Simulation summary

Ir4InSe8 (F-43m), (001) surface, 10.6 Å film; DFT-PBEsol; DOS near E_F (about ±0.2 eV) 0.521 states/eV per atom
Cu6MgSi2 (#123), neutral vacant Si site (Va_Si), 36-atom simulation cell; DFT (r2SCAN); average outward relaxation of the first-neighbor shell around the defect -0.140 Å; largest displacement magnitude among host-lattice atoms 0.304 Å
Fe4Ni5, (100) surface slab, ~11 Å slab cut parallel to {110} of the cubic parent structure, with Co occupying the outermost Fe sites; hybrid DFT (HSE06) (remark: doubtful: the cells may be in different spin or electronic states, so their differences needn't come from the stated change); work function φ 4.11 eV
GeSb3 (#166); hybrid DFT (HSE06); calculated bandgap 0.00 eV
ordered Cd4.5Zn6.5AlO12 (#143), distant dopant pair; DFT (r2SCAN) (remark: doubtful: the moment doesn't fit the electron count, so bands are partly filled on this k-mesh); net spin magnetization integrated over the cell 0.669 μB; largest on-site spin moment 0.034 μB
zincblende SZn, Nb atom occupying a Zn lattice site (Nb_Zn), 1-in-16 replacement; DFT-PBEsol; net spin magnetization integrated over the cell 1.074 μB; largest on-site spin moment 0.533 μB
AuNbV (#65); HSE12; polycrystalline shear wave velocity 2.427 km/s; Debye temperature from elastic wave velocities 322.2 K
ordered Hg0.5Zn0.5S0.75Te0.25 (#6), Sb atom occupying a Te lattice site (Sb_Te) (next to 3 Hg and 1 Zn), 1-in-4 replacement; DFT (r2SCAN) (remark: doubtful); net spin magnetization integrated over the cell 0.111 μB; largest on-site spin moment 0.024 μB
HfS3SeSn (#44); TASK; conduction-band effective mass 0.48 m_e
HfNbTe4 (P-3m1); rVV10; DOS near E_F (about ±0.4 eV) 0.498 states/eV per atom
HgSSn (#11), (010)-oriented surface, film 9.9 angstroms in thickness; rMS-RPBEl (remark: doubtful: it includes the strain energy of another functional's geometry); specific surface energy 0.18 J/m2
GePtSb (#14), (010)-oriented surface, film 6.4 angstroms in thickness; DFT-PBEsol; specific surface energy 1.08 J/m2
Hf2Pt3 (#139); PET-OMAD-S (machine-learned potential); mean atomic volume 17.2 Å3/atom
Pt2RhRu3 (#156), (11-20)-oriented surface, film 4.1 angstroms in thickness; PBEsol+DMFT; largest persistent d-electron local moment in the paramagnet 0.322 μB; instantaneous d-shell moment (maximum over sites) 1.652 μB; m*/m_band 1.209
NbV3Mo2Si2 (Pmm2); PET-OMat-S (machine-learned potential); G_VRH 103.4 GPa; polycrystalline Young's modulus (Hill) 263.6 GPa; maximum zone-centre phonon frequency ω_max of the modelled cell 344.4 1/cm; excess enthalpy over a mechanical mixture of P42/mmc V2MoSi and P42/mmc Nb2MoSi 23.57 meV/atom; isotropic Poisson ratio (VRH) 0.275; polycrystalline longitudinal elastic wave velocity v_l 6.815 km/s
Al6Co5Cu (#65); hybrid DFT (HSE06); DOS near E_F (about ±0.4 eV) 0.262 states/eV per atom; spin polarization around the Fermi energy -9.63 %; largest on-site spin moment 1.272 μB
WMo2VSe8 (P3m1), neutral Se interstitial, 36-atom cell, from the pure elements; r2SCAN+rVV10 (remark: doubtful: the cell, or its vacuum, may be too small for this result); defect formation enthalpy ΔH_f 1.88 eV
MoNiP2Sr (#119); PET-OMat-S (machine-learned potential); mean atomic volume 18.5 Å3/atom
Ra2AsI (R-3m); PET-MAD-S 1.6 (machine-learned potential); G_VRH 8.17 GPa; polycrystalline Young's modulus (Hill) 21.56 GPa; stiffness matrix element C11 36.54 GPa; stiffness matrix element C12 11.00 GPa; stiffness matrix element C13 15.19 GPa; stiffness matrix element C33 24.50 GPa
HfMo3S4Se2Te2 (#8); DFT (r2SCAN); DOS near E_F (about ±0.4 eV) 0.369 states/eV per atom; excess enthalpy over a mechanical mixture of Imm2 Hf2S2TeSe and Imm2 Mo2S2TeSe 27.26 meV/atom
CuAu-ordered CuInS2 (#115), As atom occupying a S lattice site (As_S), 1-in-16 replacement; SevenNet-l3i5+D3(BJ) (machine-learned potential); ΔE_sub 1.31 eV
FeTi4 (#87), (100)-oriented surface, film 10.6 angstroms in thickness; hybrid DFT (HSE06); DOS near E_F (about ±0.2 eV) 0.773 states/eV per atom
C3HfTi2 (#139), neutral vacant C site (Va_C) (next to 4 Hf and 2 Ti), relative to the pure elements, supercell of 30 atoms; AM05 (remark: doubtful: it includes the strain energy of another functional's geometry); defect formation enthalpy ΔH_f 0.89 eV
LaScNi2Sn2 (P-3m1); DFT-PBEsol; DOS near E_F (about ±0.4 eV) 0.621 states/eV per atom; G_VRH 48.43 GPa; polycrystalline Young's modulus (Hill) 124.3 GPa; stiffness matrix element C11 183.7 GPa; stiffness matrix element C12 89.63 GPa; stiffness matrix element C13 50.41 GPa
PtGeS4 (P2/m); r2SCAN+D3(BJ); mean atomic volume 19.3 Å3/atom
Ca2MgO6Ru (#12), Li atom occupying a Mg lattice site (Li_Mg), 1-in-4 replacement; DFT-PBEsol; DOS near E_F (about ±0.4 eV) 0.406 states/eV per atom; spin polarization around the Fermi energy 48.15 %; net spin magnetization integrated over the cell 6.842 μB; largest on-site spin moment 0.909 μB
GaGeSb (#166), neutral H interstitial (H_i), 24-atom simulation cell; DFT-PBEsol; DOS near E_F (about ±0.4 eV) 0.187 states/eV per atom
KCuTe (P-6m2), (11-20) surface, 11.0 Å film; DFT (r2SCAN); ionization potential 3.95 eV
Au5FePd6 (#65); DFT (r2SCAN); DOS near E_F (about ±0.4 eV) 0.565 states/eV per atom; spin polarization around the Fermi energy -27.49 %; G_VRH 38.52 GPa; polycrystalline Young's modulus (Hill) 107.4 GPa; largest on-site spin moment 3.654 μB; isotropic Poisson ratio (VRH) 0.394
Nb3Ta4 (#12); DFT (r2SCAN); DOS near E_F (about ±0.4 eV) 1.301 states/eV per atom
CoRh (#141), (001)-oriented surface, film 12.9 angstroms in thickness; HSE12s (remark: doubtful); work function φ 4.15 eV
Al2Ga3N2P3 (#119), neutral N-on-P antisite (N_P) (next to 4 Al), relative to the pure elements, supercell of 50 atoms; PET-OMat-S (machine-learned potential); defect formation enthalpy ΔH_f -1.08 eV